Calculated properties

Crystal  Space group  Functional  Result
IrAu15Al32  Im-3m, no. 229  r2SCAN  G-modulus 48 GPa; Young modulus 128 GPa
LiYO2  R-3m, no. 166  GW (G₀W₀@r2SCAN)  calculated bandgap 5.6 eV